optB88-vdW//rev-vdW-DF2 run on Al(CH3)2BrCl(ads) on Al3Ti(110) with Al termination (remark: the same calculation in rev-vdW-DF2 missed its lab check) finished: formation energy relative to Al(s), HBr(g), CH4(g), HCl(g) and H2(g) = -2.89 eV
HSE06-D3(BJ)//r2SCAN+rVV10 run on amorphous SiO2 film surface with an areal OH density of 4.1/nm², reaction [C4H10O3P]* + Ru(PhEt)(Et-chd) → [C4H10O3P]Ru(PhEt)* + Et-chd (Ru(PhEt)(Et-chd) = (1-ethyl-1,4-cyclohexadiene)(ethylbenzene)ruthenium) at a full inhibitor layer of butylphosphonic acid (bound by BuPO3H2 + OH* → PC4H10O3* + H2O; 3.4 per nm²), less one molecule per cell,, supercell area of 1.45 nm² (remark: not checked against measurements; from a constrained structure, not a true saddle; one patch of a glass that a learned potential made; the constraint may raise the top; the products lie above the transition state; the slab has a lower form) finished: transition-state energy relative to the separated reactants = 1.48 eV
hybrid DFT (HSE06) run on Ga dangling bond (backed by three N) with added F near the interface of SiO2 on the polar faces of Al0.25Ga0.75N, cation-polar (0001) Al0.25Ga0.75N/SiO2 interface #1, site 0.5 Å into Al0.25Ga0.75N (remark: one site in one model; the site was built around H, so may be tight; a lower structure may be missing; the passivant doesn't stay bonded at the defect; the defect moves or rebonds away from this site; not checked against measurements) finished: energy required to remove the F atom to a free neutral atom at fixed defect charge 0 = 6.25 eV, energy required to remove the F atom to a free neutral atom at fixed defect charge -1 = 6.13 eV, binding energy (BE) relative to gas-phase atomic F (EF − E_VBM = 0 in Al0.25Ga0.75N, positive means bound) = 3.09 eV, F removal energy referenced to the free atom at EF = (Ec + Ev)/2 of Al0.25Ga0.75N (positive if bound) = 4.95 eV, binding energy with respect to free atomic fluorine for a Fermi level at the Al0.25Ga0.75N conduction-band edge (positive means favourable) = 6.20 eV
transition-state theory on ωB97M-V//r2SCAN+rVV10 run on amorphous Si3N4 with surface densities of 4.3 NH2 and 4.3 NH per nm², reaction N-H* + Hf(NMe2)4 → N-Hf(NMe2)3* + HNMe2 (Hf(NMe2)4 = tetrakis(dimethylamido)hafnium) at a full inhibitor layer of butylamine (bound by BuNH2 → C4H11N*; 1.7 per nm²), cell footprint 1.16 nm², gas pressure set to 10 Pa (remark: not checked against measurements; its edge-sharing tetrahedra may be unusually reactive; one patch of a glass that a learned potential made; the reference layer relaxed to a lower form; the slab has a lower form; with estimated vibrations) finished: log10 of the net turnover frequency in s⁻¹ at 150 °C, neglecting competing reactions = 3.8, log10 of the net turnover frequency in s⁻¹ at 250 °C, neglecting competing reactions = 2.0, log10 of the net turnover frequency in s⁻¹ at 350 °C, neglecting competing reactions = 0.5
RPBE on rescaled r2SCAN geometries run on TiSi2 (Fddd), V_Si–F complex, fluorine with 2 Ti and 1 Si in its coordination shell (remark: not checked against measurements) finished: binding energy Eb between the vacancy and the F interstitial (zero-point vibrations omitted, positive if binding is favourable) = 2.93 eV, energy released when the vacancy captures an interstitial F atom (positive if exothermic, with r²SCAN zero-point correction) = 2.94 eV
r2SCAN+rVV10 run on initially bare Mo(100), after adsorbing 5.1 F per nm², 0.79 nm² cell (remark: from a provisional projection; r2SCAN+rVV10's magnetism here may be an artefact) finished: average back-bond ICOHP to Mo before surface modification (bonds that stay intact, surface Mo that receives 1 added F) = -2.18 eV, final-state average ICOHP of the unbroken back bonds to Mo of surface Mo atoms having 1 added F neighbours = -1.86 eV
transition-state theory on rev-vdW-DF2//r2SCAN+rVV10 (no better than guessing on published processes) run on bare Ru(0001) surface versus a methylated amorphous SiO2 surface used to model SiOCH, with 2.8 Si-CH3 and 1.4 OH per nm², initial uptake of tricarbonyl(1,3-cyclohexadiene)ruthenium after the inhibitor bis(dimethylamino)dimethylsilane (100 Pa; a layer with a one-molecule gap in each cell wherever it stays, which leaves SiOCH with none), precursor partial pressure 10 Pa (remark: this method missed its lab check on sticking probabilities; first steps on ideal surfaces, not a film's selectivity; one patch of a glass that a learned potential made; the limits are for a further step that takes 1 s or no time; the slab may have a lower form; this approach missed its lab check on selectivity; uptake on Ru(0001) may be too high) finished: lower bound on the uptake rate on Ru(0001) relative to that on SiOCH at 150 °C, as log10 = 15.1, lower bound on the uptake rate on Ru(0001) relative to that on SiOCH at 250 °C, as log10 = 13.5, lower bound on the uptake rate on Ru(0001) relative to that on SiOCH at 350 °C, as log10 = 12.4, upper limit of the log10 uptake-rate ratio Ru(0001)/SiOCH at 150 °C = 17.6, upper limit of the log10 uptake-rate ratio Ru(0001)/SiOCH at 250 °C = 15.3, upper limit of the log10 uptake-rate ratio Ru(0001)/SiOCH at 350 °C = 13.7
B2GP-PLYP-D3(BJ)//ωB97X-D3(BJ) run on gas-phase dissociative electron attachment e⁻ + BMe2(OiPr) → BMe(OiPr)⁻ + CH3 (remark: not checked against measurements) finished: 0 K thermochemical threshold energy = 4.19 eV
r2SCAN+rVV10 run on MgSiO3 in the amorphous state, reaction Si-O + NH3 → Si-NH2 + H-O of one molecule with one Si-O bond, one typical site, d(Si–O) = 1.61 Å, ∠Si–O–X = 82°, 99° and 113° to this bond, attacked Si coordination 4 O, leaving O coordination 1 Si + 3 Mg (remark: this method missed its lab check on reaction energies; a learned potential made the glass; other bonds change too; the search is unsure in glasses with a metal; the attacked bond doesn't fully break) finished: ΔEr with respect to the isolated gas molecule and the empty glass host (exothermic if < 0) = 1.37 eV
DD-RSH-CAM run on Cu2O (Pn-3m), Mg_Cu (remark: this method missed its lab check on levels) finished: no-phonon line energy for hole trapping by the defect in charge state 0 = 1.66 eV, relaxation energy for hole capture in charge state 0 = 0.07 eV, peak photon energy emitted if hole capture by the 0 charge state is radiative = 1.59 eV, luminescence band width at 300 K for capture of a hole by the defect with charge 0 = 0.14 eV
DFT (r2SCAN) run on amorphous Ga2O3, O atom (bonded to 3 Ga; 3.52 Å from the defect) at an O vacancy (charge +2; the missing O was bonded to 3 Ga; nearest metals Ga at 1.8 Å, Ga at 2.2 Å, Ga at 2.4 Å, Ga at 2.4 Å and Ga at 3.2 Å) (remark: not checked against measurements; a learned potential made the glass; includes a lasting rearrangement of the glass; without the cell's charged background, about 0.2 eV higher per unit of positive charge; with the core hole its sign may differ) finished: initial-state oxygen 1s core-electron binding energy minus its mean value in the film without defects = 0.07 eV, ΔEB(O 1s, initial state) with respect to the same site in the defect-free cell = 0.07 eV
ωB97M-V//ωB97X-D3(BJ) run on gas-phase dissociation Ni(CO)2(SMe2)⁺ → Ni(CO)2⁺ + Me2S (remark: not checked against measurements; far from the other functionals; the double hybrid and the other functionals disagree) finished: D(0 K) = 1.74 eV
rev-vdW-DF2 run on CoH(PF3)(a) → CoH(a) + PF3(a) at the Si-terminated CoSi2(111) surface (remark: this method puts whole depositions too far uphill) finished: reaction energy for separately adsorbed reactants and products = 0.48 eV
ωB97M-V without VV10//ωB97X-D3(BJ) run on gaseous W(C6H6)2, name: bis(benzene)tungsten finished: permanent dipole moment = 0.00 D
transition-state theory on ωB97M-V//r2SCAN+rVV10 run on amorphous TiO2 film surface with an areal OH density of 4.1/nm², reaction Hf(MeCp)2Me(OMe) → Hf(MeCp)2(OMe)* + Me* (Hf(MeCp)2Me(OMe) = methoxo(methyl)bis(methylcyclopentadienyl)hafnium), cell footprint 1.46 nm², gas pressure set to 10 Pa (remark: r2SCAN+rVV10 missed its lab check on sticking probabilities; a lower path may exist; one patch of a glass that a learned potential made; the product can fall back, so it assumes a further step that takes 1 s; the saddle covers only part of the step; with estimated vibrations) finished: log10 of the net turnover frequency in s⁻¹ at 150 °C, neglecting competing reactions = -0.8, log10 of the net turnover frequency in s⁻¹ at 250 °C, neglecting competing reactions = -3.1, log10 of the net turnover frequency in s⁻¹ at 350 °C, neglecting competing reactions = -5.5, log10 of the net turnover frequency in s⁻¹ at 450 °C, neglecting competing reactions = -7.2
hybrid DFT (HSE06) run on diamond cubic Si (Fd-3m), interstitial Ru, charge +1, spin 1/2, about D2d symmetry, nucleus: Si with 4 Si at 2.36 Å, 6.11 Å from the atom with the most spin, mean of 8 alike finished: spin density integrated over the atom's Voronoi cell = 0.004 electrons, integrated p spin density inside the atomic PAW sphere = 0.002 electrons
DFT (r2SCAN) run on amorphous phase of In-Ga-Zn-O with 2:1:1 cation stoichiometry, O atom (bonded to 1 In and 3 Zn; 3.90 Å from the defect) at an O vacancy (charge +2; the missing O was bonded to 1 In, 1 Ga and 2 Zn; nearest metals Zn at 1.9 Å, Ga at 2.0 Å, In at 2.0 Å, Zn at 2.7 Å and Zn at 3.7 Å) (remark: not checked against measurements; a learned potential made the glass; includes a lasting rearrangement of the glass; without the cell's charged background, about 0.2 eV higher per unit of positive charge; with the core hole its sign may differ) finished: initial-state oxygen 1s core-electron binding energy minus its mean value in the film without defects = 0.10 eV, ΔEB(O 1s, initial state) with respect to the same site in the defect-free cell = -0.07 eV
LAK on r2SCAN geometries run on amorphous phase of In-Ga-Zn-O with 4:2:3 cation stoichiometry, O atom (of a hydroxyl; neighbours Ga at 1.93 Å (which has 4 O), In at 2.28 Å (6 O); H at 1.010 Å; 1.01 Å from the defect) at interstitial H (charge +1; as a hydroxyl; nearest metals Ga at 2.4 Å, In at 2.7 Å, Ga at 2.8 Å, In at 2.8 Å and In at 2.8 Å) (remark: such values missed their lab check; a learned potential made the glass; the sign means little, as η is near 1) finished: ¹⁷O NMR quadrupolar coupling parameter C_Q = -4.28 MHz, asymmetry ηQ of the quadrupole coupling tensor = 0.85
r2SCAN+rVV10 with PBEsol's Born charges and ε∞ run on perovskite-type SrTiO3 co-doped on the Sr sublattice with 1 La and 1 Na per 8 formula units, most favorable arrangement found, cell and ions relaxed, space group C2, pseudo-cubic axes with a ≤ b ≤ c, monodomain fixed-strain response at 0 K (remark: this method missed its lab check; a very soft mode makes the permittivity uncertain along one axis; functionals disagree over twofold along one direction; functionals disagree on whether it's polar; the cell is polar, so this may be a frozen ferroelectric's response; omits the quantum motion that keeps real SrTiO3 non-polar) finished: smallest principal component of the static permittivity tensor = 730, principal static dielectric constant ε2 (ε1 ≤ ε2 ≤ ε3) = 770, largest principal component of the total (electronic + ionic) static dielectric tensor = 990
r2SCAN+rVV10 run on (Gd, Nb):HfO2, antipolar orthorhombic Pbca, Gd/(all cations) = 3.12%, Nb/(all cations) = 3.12%, fully relaxed Hf30GdNbO64 supercell, one special quasi-random structure (remark: not checked against measurements) finished: energy referenced to the polar Pca21 structure = -19.8 meV per formula unit
r2SCAN+SOC run on GaAuCa (Pnma), r2SCAN-optimized geometry with lattice parameters b < a < c finished: average Fermi velocity = 5.63 ×10⁵ m/s
harmonic transition-state theory on rev-vdW-DF2 run on Langmuir–Hinshelwood reaction between MoO(OH)Br2* and H* giving MoOBr2* and H2O* on Mo/N-terminated beta-Mo2N(001) (remark: this method missed its lab check on barriers; the saddle is only one stage's, and another may be higher; DFT didn't follow the whole path) finished: 200 °C forward rate constant per site at unit coverages, log10(k/s⁻¹) = -7.4, 300 °C forward rate constant per site at unit coverages, log10(k/s⁻¹) = -3.8, 400 °C forward rate constant per site at unit coverages, log10(k/s⁻¹) = -1.2, log10 of the reverse rate constant in s⁻¹ at 300 °C, per site at unit coverages = 9.5
DFT (PBEsol) run on Cu (Fm-3m), Co_Cu finished: m_loc(Co defect), sign relative to the total moment of the cell = 1.19 μ_B
r2SCAN with half a core hole run on InGaZnO4 in the amorphous state, O atom (neighbours Ga at 1.91 Å (which has 4 O), In at 2.21 Å (4 O), In at 2.33 Å (6 O), In at 2.42 Å (6 O); 1.95 Å from the defect) at an O vacancy (charge +2; the missing O was bonded to 3 In and 1 Zn; nearest metals In at 2.2 Å, Zn at 2.3 Å, In at 2.4 Å, In at 2.6 Å and Ga at 3.1 Å) (remark: such values missed their lab check; a learned potential made the glass) finished: oxygen K-edge absorption threshold shift ΔE relative to the same atom in the absence of the defect = -0.08 eV, O K-edge XANES centroid shift (same atom, with defect minus without) = -0.52 eV
r2SCAN+rVV10 run on polar o-ZrO2 with 6.25% of the cations replaced by Ge, biaxially strained (+1%) (111) film, one Zr30Ge2O64 special quasi-random supercell, monodomain state, direction 1 the long axis and direction 3 the polar axis, with P measured from fluorite (remark: not checked against measurements) finished: elastic modulus C44 = 78 GPa, elastic modulus C55 = 52 GPa, elastic modulus C66 = 92 GPa
LDA on r2SCAN+rVV10 geometries run on substrate-free Hf0.5Zr0.5O2 film with a thickness of 6 cation layers, cut parallel to the (001) plane of the polar Pca21 crystal, each surface takes up 1 NH3 per 26 Å² cell, polar direction c, Hf and Zr ordered in alternate layers, face polarities refer to the film as cut (remark: not checked against measurements; the film left that phase as it relaxed, and what it became depends on the search) finished: surface excess energy per unit area relative to the parent crystal and gaseous NH3 at 0 K, averaged over both sides = 0.715 J/m^2, formation energy relative to monoclinic P21/c bulk and gas-phase NH3 at 0 K = 240.6 meV per cation
DFT (r2SCAN) run on alpha-Al2O3 (R-3c), Mn_Al, lowest-energy structure taken separately for each charge (remark: the supercell may bias an open shell's anisotropy; not checked against measurements) finished: formation energy sensitivity to equibiaxial tensile strain in the (001) plane for the defect with charge 0, ∂E_form/∂ε = -107 meV/%, dE_f/dε for uniaxial stress ∥ [100] (ε > 0 in tension, q = 0, min. over orientations) = -62 meV/%, rate of change of the formation energy with uniaxial-stress tensile strain along [100], q = 0, highest value over orientations = -10 meV/%
RPBE//rev-vdW-DF2 run on decomposition of *CH3OH to *CH3 and *OH on CO-modified Rh(111) (CO coverage 6.0 nm⁻²), A = 1.01 nm² finished: forward activation barrier from the adsorbed reactant = 1.83 eV, reverse activation barrier from the separately adsorbed products = 1.36 eV, apparent activation energy relative to the gas-phase reactant = 1.59 eV, transition-state destabilization relative to the clean surface, both energies referenced to the gas (positive = less stable) = -0.38 eV
hybrid DFT (HSE06) run on m-HfO2 (011) twin boundary (remark: from thin grains and few k-points, so it can be tenths of an eV off; the two grains' band edges are offset, which narrows the gap; may depend on the cell's size) finished: computed band gap Eg = 5.44 eV, highest occupied level vs. bulk VBM = 0.03 eV, lowest unoccupied level with respect to the bulk conduction band bottom = 0.27 eV
DD-PBE0 run on oxygen vacancy (V_O) in amorphous indium gallium zinc oxide with In:Ga:Zn = 1:3:2, 168-atom supercell, sample 7, EF at the CBM, referenced to ½O2 (remark: a learned potential made the glass; not checked against measurements) finished: formation energy of the most favorable site in the +2 charge state = 4.31 eV, formation energy of the most favorable site in the 0 charge state = 2.41 eV
PBE0-D3(BJ)//ωB97X-D3(BJ) run on gas-phase ion-pair formation e⁻ + TiCpBr → TiBr⁺ + Cp⁻ + e⁻ (remark: not checked against measurements) finished: 0 K thermochemical threshold energy = 9.85 eV
r2SCAN-D4//ωB97X-D3(BJ) run on the gas-phase dissociative ionization e⁻ + PdOCl → PdCl + O⁺ + 2 e⁻ (remark: not checked against measurements) finished: 0 K thermochemical threshold energy = 16.93 eV